compound, space group, theory, mass per unit volume [g/cm³], formation energy ΔE_cp relative to the most competing phases [meV atom⁻¹], atomization energy per atom [eV atom⁻¹], electronic density of states at the Fermi level N(E_F) [per eV per atom]
YV31C32, Pm-3m, r2SCAN meta-GGA, 5.85, 120, 6.62, 0.48